Calculated properties

MoPt7 (I4/mmm), neutral Pt vacancy (next to 12 Pt), 40-atom cell | LDA (VWN) | density of states within about 0.4 eV of the Fermi level: 1.161 states/eV per atom